## BaCo2P2O8 (R-3), neutral phosphorus-on-cobalt antisite, 52-atom cell
HSE12s results
remark: doubtful: the cells may differ in a second way, such as a distortion that only some of them made, so their differences needn't come from the stated change
calculated widest gap near the Fermi level: 2.450 eV

## CaPt3P (I4mm)
GGA-PBEsol results
volume: 17.1 Å³ per atom

## Mg6AuBi2 (P-62m), neutral magnesium monovacancy (10-fold site), 27-atom cell
r²SCAN+SOC results
density of states within about 0.4 eV of the Fermi level: 0.323 states/eV per atom

## YRuCu (C2/m), titanium on the yttrium site, 1 in 12
r²SCAN results
lattice constant a: 9.251 Å
lattice constant b: 5.148 Å
lattice constant c: 5.021 Å
mean distance from the doped site to its 16 nearest neighbours: 3.040 Å
change in volume per atom: -1.388 %

## TiNbMo2Al12 (I4/mmm), neutral molybdenum-on-aluminum antisite (next to 8 Al, 2 Nb and 2 Ti), 32-atom cell, from the pure elements
GGA-PBEsol results
formation energy: 1.60 eV

## SrCuGaN (P4/nmm), (100) surface, 3.7 Å film
r²SCAN results
remark: doubtful
density of states within about 0.2 eV of the Fermi level: 0.285 states/eV per atom

## PbBiO2F (P2_1/m)
HISS results
calculated band gap: 3.68 eV

## Si11C (Pmm2)
r²SCAN results
lattice constant a: 3.711 Å
lattice constant b: 11.25 Å
lattice constant c: 5.249 Å

## BiSb3P4S4 (P1)
r²SCAN+D3(BJ) results
volume: 26.5 Å³ per atom

## Ti4Cu2O (Fd-3m), Nb substituting for Cu, 1 in 8
HSE results
remark: doubtful: it includes the strain energy of another functional's geometry
substitution energy: 1.19 eV

## Cu3S2Cl2 (I2_13)
r²SCAN results
volume: 20.4 Å³ per atom

## ScAlTiO5 (Cmc2_1), nitrogen on the oxygen site (site 4 of 5), 1 in 30
r²SCAN results
substitution energy: 5.44 eV